First-principles data

monoclinic HfO2 (P21/c), W on Hf's site next to a vacancy of O, charge +1, spin 1/2, on the O site with 4 Hf at a mean 2.20 Å, about C1 symmetry, nucleus: Hf with 7 O at 2.04 to 2.23 Å, 3.38 Å from the atom with the most spin
functional: r2SCAN on HSE06 geometries
Voronoi spin population of the atom: 0.009 electrons